Simulation summary

Task: estimate the DFT (r2SCAN) result for monoclinic PaCa₂N₃ [C2/c, No. 15].
Answer: modulus of elasticity in shear 80 GPa and Young's modulus 199 GPa

Task: estimate the r2SCAN+rVV10 result for the (1 0 3) surface of monoclinic CsTeO₃F [P2₁/c, No. 14].
Answer: E_surf 0.27 J/m²

Q: What does DFT (r2SCAN) give for the (1 1 2) surface of orthorhombic W₂VB₄ [Immm, No. 71]?
A: The work function Φ is 4.73 eV.

Task: estimate the DFT-LDA result for cubic Nb₂₁Mg₆C₂₆ [Fm3̄m, No. 225].
Answer: bulk modulus 271 GPa

Task: estimate the G0W0 with the Wannier-Mott model (from r2SCAN) result for orthorhombic Al₂InP₃ [Cmc2₁, No. 36] (remark: with the binding by the Wannier-Mott model).
Answer: lowest direct excitonic transition energy from G₀W₀ and the Bethe–Salpeter equation 2.97 eV

Task: estimate the r2SCAN+rVV10 result for monoclinic HfSc₂CaTe₆ [C2/m, No. 12].
Answer: volume 31.4 A^3/atom

Q: What does r2SCAN+rVV10 give for tetragonal In₂Ba₄Te₂S₅ [P4/mbm, No. 127]?
A: The net magnetic moment μ is 0.00 μB per atom.

Task: estimate the DFT (r2SCAN) result for triclinic V₈Bi₇BaO₃₂ [P1, No. 1].
Answer: calculated bandgap energy 0.74 eV

Task: estimate the DFT (r2SCAN) result for the (1 1 0) surface of orthorhombic ordered Hf₀.₅Ti₀.₅Si₂ [Amm2, No. 38].
Answer: E_surf 1.69 J/m²

Q: What does hybrid DFT (HSE06) give for monoclinic TiPbO₄ [P2₁/c, No. 14]?
A: The calculated bandgap energy is 2.27 eV.

Task: estimate the hybrid DFT (HSE06) result for triclinic Sn₂Ga₇Sc₂₃O₄₈ [P1, No. 1].
Answer: calculated bandgap energy 2.85 eV

Q: What does DFT (r2SCAN) give for trigonal MoTaC [P3̄m1, No. 164]?
A: The modulus of elasticity in shear is 152 GPa and the Young's modulus is 386 GPa.